free-standing ZrO<sub>2</sub> slab (parent phase: polar orthorhombic Pca21, orientation: (111), cation layers: 5), polar axis [001], adsorbed species: OH⁻ (positive face) and H⁺ (negative face), 1 each per 46 Å²; one-shot HSE06 on r²SCAN+rVV10 orbitals and geometries (remark: not checked against measurements; sensitive to the arrangement of H); ionisation energy minus that of the adsorbate-free film (taken from the bulk valence band edge, mean of both sides): -0.78 eV
slab model of the tetragonal HfO<sub>2</sub> (112) surface (P42/nmc, free-standing, 8 cation layers), reference cell for hkl: 3.6 × 3.6 × 5.2 Å, adsorbate loading per face: 1 H<sub>2</sub>O per 36 Å²; one-shot HSE06 on r²SCAN+rVV10 orbitals and geometries (remark: not checked against measurements; it may have no barrier to the lower form; sensitive to the arrangement of H; only metastable); ionisation energy minus that of the adsorbate-free film (taken from the bulk valence band edge, mean of both sides): 1.67 eV
a free-standing (111) film of 3 cation layers cut from polar orthorhombic (Pca21) Hf0.5Zr0.5O2, polar axis c, Hf and Zr in alternate planes, with 4 H2O taken up on each face and 1 × (H⁺ taken off on the positive face and H⁺ added on the negative face) per 45 Å² cell; one-shot HSE06 on r²SCAN+rVV10 orbitals and geometries (remark: not checked against measurements; some molecules are loosely bound and turn easily; sensitive to the arrangement of H); ionisation energy minus that of the adsorbate-free film (taken from the bulk valence band edge, mean of both sides): -1.57 eV